Computed values

O diffusion along the Σ13 (510)[001] symmetric tilt grain boundary in bcc Mo by r²SCAN (remark: this method missed its lab check) → ΔE_seg (reference: most stable solute site in bulk Mo, negative = segregation favored) -2.64 eV